When a Zr-for-Hf substitution complexed with a La-for-Hf substitution in monoclinic hafnia [P21/c, no. 14] (charge -1, atom: Hf with 7 O at 2.04 to 2.25 Å, 3.4 Å from the defect) is calculated with PBEsol ΔSCF on r2SCAN geometries (remark: such values missed their lab check, which had only other elements; the frozen core may make Hf's shifts 10 to 20% too large), the ΔEB(Hf 4f) relative to the perfect crystal is -0.34 eV.